Si: the Si(001) surface with 1 C, 1 O and 1 H added, structure e5b9de
functional: PBEsol
E − E_start: 1.27 eV